Crystal; Space group; Case; Method; Ionization energy [eV]; lab value
AgBrH3N; P2_1/m; (001) face, H-terminated, with 2 H beneath, from the bulk band edges; HSE06; 5.64; -
potassium manganese oxide KMnO4; Pnma; (100) face, KO-terminated, with O beneath, from the bulk band edges; HSE06; 7.83; -
Mg4N12P6Se; I-43m; (110) face, terminated by half a layer of P, with 2 N beneath, from the bulk band edges; r2SCAN; 7.07; -
C12H12Br3N2Sb; P-1; (001) face, Br-terminated, with HBr beneath, from the bulk band edges; HSE06; 6.17; -
Ag3SbS4; Pmn21; (010) surface, ending in 2 S over 2 Ag, from the bulk band edges; r2SCAN; 5.78; -
ordered Hg0.5Cd0.5O; R-3m; (11-20) face, HgCdO2-terminated, with HgCdO2 beneath, from the bulk band edges; r2SCAN; 5.35; -
FeVO4·H2O; P-1; (001) face, O-terminated, with O and FeH2 beneath, from the bulk band edges; HSE06; 8.31; -
Ge7Si25; P1; (001) face, Ge2Si2-terminated, with GeSi3, Ge2Si2 and 4 Si beneath, from the bulk band edges; HSE06; 5.08; -
stannite Cu2MnSe4Sn; -; (103) face, terminated by half a layer of Cu, with Se and Mn beneath, from the bulk band edges; HSE06; 5.83; -
ordered BeTe0.5Se0.5; P-4m2; (100) face, BeTe-terminated, with BeSe beneath, from the bulk band edges; r2SCAN; 5.72; -
ordered MgSn0.5Ge0.5P2; I-4; (001) face, terminated by half a layer of P, with MgSn beneath, from the bulk band edges; HSE06; 5.89; -
zinc blende InP; F-43m; (110) face, InP-terminated, with InP beneath, from the bulk band edges; HSE06; 5.57; ionisation energy = 5.69 eV (zincblende, (110) face, 300 K, photoemission)
CuMnCrO4; Imma; (110) surface, ending in half a plane of Cu over MnCrO2, from the bulk band edges; r2SCAN; 4.53; -
grossite Al4CaO7; -; (110) face, terminated by half a layer of O, with Al and CaO2 beneath, from the bulk band edges; r2SCAN; 6.71; -
potassium molybdenum oxide K2Mo2O7; P-1; (100) face, O-terminated, with O beneath, from the bulk band edges; r2SCAN; 7.27; -
potassium zinc hydride K3ZnH5; I4/mcm; (110) face, K2H2-terminated, with K beneath, from the bulk band edges; HSE06; 4.88; -
T′-phase CuLa2O4; -; (001) face, terminated by half a layer of CuO2, with La beneath, from the bulk band edges; HSE06; 6.92; -
C4CaO12Zn3; R32; (11-23) face, O-terminated, with 2 O and C beneath, from the bulk band edges; r2SCAN; 6.74; -
As2Ca4S; I-42d; (101) face, terminated by half a layer of As, with CaS beneath, from the bulk band edges; HSE06; 4.24; -
FeSi-type RuSi; P213; (111) surface, ending in half a plane of Ru over 3 Si, from the bulk band edges; r2SCAN; 4.87; -
SrCu(SeO3)2; C2/c; (100) surface, ending in O over Se, from the bulk band edges; HSE06; 7.28; -
sillenite-type Bi12O20Ti; -; (310) face, terminated by Bi (out of Bi2O3), with half a layer of O, 3 O, half a layer of O, O, BiO3 (out of Bi2O3) and Bi2O beneath, from the bulk band edges; HSE06; 5.75; -
BiO3Sb; Pnnm; (010) face, Bi-terminated, with O beneath, from the bulk band edges; HSE06; 5.36; -
silver beryllium tin sulfide Ag2BeSnS4; I-42m; (001) face, terminated by half a layer of Ag, with 2 S beneath, from the bulk band edges; HSE06; 5.19; -
monazite LaO4P; -; (001) face, O-terminated, with 2 O beneath, from the bulk band edges; HSE06; 8.52; -
magnesium titanium oxide Mg6TiO8; Fm-3m; (100) face, O-terminated, with Mg4O2 beneath, from the bulk band edges; r2SCAN; 5.83; -
AsO4P; Pnma; (001) face, terminated by 2 O (out of PO2), with As, P (out of PO2) and O beneath, from the bulk band edges; r2SCAN+rVV10; 7.75; -
MgRh2SnO6; R3; (0001) surface, ending in Rh over 3 O and Mg, from the bulk band edges; r2SCAN; 6.00; -
barium iron nitride BaFeN2; Cmce; (110) face, BaN-terminated, with N beneath, from the bulk band edges; r2SCAN; 3.11; -
As2Cs2Si; Ibam; (010) face, Cs-terminated, with As beneath, from the bulk band edges; r2SCAN+rVV10; 2.12; -
magnesium niobium oxide Mg2Nb2O7; C2/m; (010) face, MgO2-terminated, with Nb2O3 beneath, from the bulk band edges; HSE06; 8.19; -
SrYScTe4; P2/m; (100) surface, ending in half a plane of Sc over Te, from the bulk band edges; HSE06; 4.23; -